Computed values

- ordered W0.5Mo1.5N in Imm2, ε_biax = -1.5% in the (001) plane: GGA-PBE average volume per atom 12.2 Å³/atom